Simulation summary

With rVV10, we obtain for MgSn₃Zn₂O₆ in P3m1, trigonal a calculated band gap of 0.73 eV.

Calculations on NbMo in Cmmm, orthorhombic (under biaxial strain of +1.5% in the (100) plane) with DFT-PBEsol yield an a of 3.160 Å, a unit cell dimension b of 4.615 Å, a c lattice constant of 4.548 Å, a ρ of 9.455 g/cm3, an average nearest-neighbor distance of 2.769 Å and a min. Nb–1NN distance of 2.769 Å.

With DFT-PBEsol, we obtain for YZn₄Al₈ in I4/mmm, tetragonal (remark: doubtful: it includes the strain energy of another functional's geometry) an E_form of -0.09 eV/atom.

Calculations on CaMn₂SbBi in P3m1, trigonal (under uniaxial strain of +1.6% in the [112̄0] direction) with DFT-PBEsol (remark: doubtful) yield an electronic DOS in a window of about ±0.2 eV centered on the Fermi energy of 0.308 states/eV per atom.